[r²SCAN with HSE06 band edges] GaInZnO₄ [No. 160], Na interstitial (Naᵢ), in the growth that favours it most: formation energy at the VBM for charge state +1 = -1.04 eV, formation energy at the VBM for charge state 0 = 1.94 eV
[r²SCAN+rVV10 with HSE06 band edges] beta-GaSe [P63/mmc], F on Se's site: (0/1+) thermodynamic transition level above the valence band edge = 0.75 eV, (0/1+) thermodynamic transition level below the conduction band edge = 1.13 eV, (1-/0) thermodynamic transition level above the valence band edge = 0.83 eV, (1-/0) thermodynamic transition level below the conduction band edge = 1.05 eV
[DD-RSH-CAM] 6H-ZnS, S-on-Zn antisite defect (S_Zn), site 2a at 0 0 0: (1+/2+) thermodynamic transition level above the valence band edge = 0.86 eV, (1+/2+) thermodynamic transition level below the conduction band edge = 3.25 eV, (0/1+) thermodynamic transition level above the valence band edge = 1.10 eV, (0/1+) thermodynamic transition level below the conduction band edge = 3.01 eV, (1-/0) thermodynamic transition level above the valence band edge = 2.61 eV, (1-/0) thermodynamic transition level below the conduction band edge = 1.50 eV
[hybrid DFT (HSE06)] diamond-cubic Ge [Fd-3m], C on Ge's site next to interstitial Li (remark: shallow levels aren't counted): only stable charge state = 1 e
[r²SCAN+rVV10] NpIn₂Br₄F₂ [No. 12]: magnetic polarization J = 0.14 T
[DFT (r2SCAN)] Fe₆Si [No. 166], (0001) surface plane, half a layer of Fe termination above Fe, Fe, Fe and Fe: workfunction = 3.87 eV
[r²SCAN on a learned potential's paths] Ti3P-type Ta₃Si, diffusion of interstitial Ta, path: the easiest that leads in all three directions: migration barrier Em for 3D percolation = 1.00 eV
[DFT (r2SCAN)] Ga₂Mn₂Ge [No. 12], (100) surface plane, half a layer of Ge termination above MnGa: specific surface energy = 1.14 J m⁻²
[r²SCAN with HSE06 band edges] clinobarylite (Be₂BaSi₂O₇), O self-interstitial (Oᵢ), in the growth that favours it most: defect formation energy E^f for a mid-gap Fermi level = 2.62 eV
[r²SCAN+rVV10] UScCsSe₅ [No. 63], (010) surface plane, 2 Se termination above Cs: theoretical surface band gap = 0.74 eV
[DFT (r2SCAN)] (Hf₀.₂₅Ta₀.₇₅)₂Si [No. 140], randomly mixed alloy: ΔEf = -0.65 eV atom⁻¹
[hybrid DFT (HSE06)] baddeleyite-type HfO₂, Ca–F defect pair (Ca_Hf–F_O) (remark: the host may rearrange around Ca_Hf–F_O(+1); shallow levels aren't counted): most positive stable net charge = 1 e